At the PBEsol level, InWN3 (P21/m) shows a polycrystalline shear wave velocity of 2.271 km s⁻¹ and a Debye temperature derived from elastic moduli of 305.4 K.
At the PET-OMAD-S (machine-learned potential) level, Sr2Zn4InGaGe2 (Amm2, orthorhombic) shows a polycrystalline shear modulus in the Voigt-Reuss-Hill approximation of 31.70 GPa, a polycrystalline Young's modulus (Hill) of 79.93 GPa, an isotropic Poisson ratio (VRH) of 0.261, a polycrystalline longitudinal elastic wave velocity v_l of 3.974 km s⁻¹, a polycrystalline shear wave velocity of 2.261 km s⁻¹ and a Debye temperature derived from elastic moduli of 273.3 K.
According to optPBE-vdW, GaBP2 (P-4m2, tetragonal) (ε_[001] = +1%, uniaxial) has a calculated min. direct gap of 0.946 eV.
At the PBEsol level, scheelite-type LuAsO4 shows a softest optical mode frequency at q = 0 (negative if unstable) of 117.8 cm-1, a ⟨ε_∞⟩ of 4.165, a mean long-wavelength refractive index of 2.041 and a Δn (n_e − n_o) of -0.050.